r2SCAN meta-GGA run on monoclinic Pb2Ge3C [Cm] finished: smallest first-neighbour distance of germanium = 1.966 angstrom, largest Ge–ligand distance in the first coordination shell = 2.756 angstrom
r2SCAN meta-GGA run on monoclinic ordered Sn0.125Ge0.125Si0.75 [Pm] finished: smallest first-neighbour distance of germanium = 2.415 angstrom, largest Ge–ligand distance in the first coordination shell = 2.613 angstrom
r2SCAN meta-GGA run on A15 Nb3Ge, uniaxial strain ∥ [110]: +1.5% (remark: doubtful: the cells may differ in a second way, such as a distortion that only some of them made, so their differences needn't come from the stated change) finished: smallest first-neighbour distance of germanium = 2.877 angstrom
rVV10 run on InGeCrF6 [P3], +1.5% uniaxial strain along [11-20], other dimensions held (remark: doubtful) finished: smallest first-neighbour distance of germanium = 2.026 angstrom, largest Ge–ligand distance in the first coordination shell = 2.036 angstrom